Calculated properties

We ran rev-vdW-DF2 on CHOH adsorbed on Mo(110) precovered with 1.1 PhMe per nm² (supercell area of 1.75 nm²) and found that its d(C_ads–Mo_surf), shortest is 2.14 Å, its d(H_ads–Mo_surf), shortest is 1.92 Å, its C-H bond length of the adsorbed species is 1.24 Å, its C-O bond length of the adsorbed species is 1.41 Å and its O-H bond length of the adsorbed species is 0.98 Å.